Computed values

## dried amorphous SiO2, with strained, exposed Si and 1.4 free OH per nm², reaction [C2H6N]* + Ru(EtCp)2 → EtCp* + [C2H6N]Ru(EtCp) (Ru(EtCp)2 = bis(ethylcyclopentadienyl)ruthenium) at a full inhibitor layer of (dimethylamino)trimethylsilane (bound by SiMe3(NMe2) → SiC3H9* + C2H6N*; 0.7 per nm²), 1.45 nm² cell
rev-vdW-DF2//r2SCAN+rVV10 results
remark: not checked against measurements; a higher saddle may lie on the way; from a constrained structure, not a true saddle; one patch of a glass that a learned potential made; the slab has a lower form
transition-state energy (relative to the separated reactants): 3.30 eV
activation barrier (from the adsorbed state): 4.27 eV

## bare W(110), reaction [C8H17S]* + Hf(NMe2)4 → NMe2* + [C8H17S]Hf(NMe2)3 (Hf(NMe2)4 = tetrakis(dimethylamido)hafnium) at a full inhibitor layer of 1-octanethiol (bound by OctSH → C8H17S* + ½ H2; 6.1 per nm²), 1.48 nm² cell
rev-vdW-DF2//r2SCAN+rVV10 results
remark: not checked against measurements; an inhibitor lifts off the surface, over an unknown barrier; from a constrained structure, not a true saddle
transition-state energy (relative to the separated reactants): 10.41 eV
activation barrier (from the adsorbed state): 10.85 eV